Calculated properties

Formula & Space group & Method & CIELAB lightness & a* (CIELAB colour) & b* value & Colour coordinate C* (CIELAB) \\
\hline
Bi2Co2O7 & Fd-3m, no. 227 & r2SCAN+U & 57 & 17 & 4 & 17 \\
YCuPO & P4/nmm, no. 129 & DFT-r2SCAN & 55 & -6 & 3 & 7 \\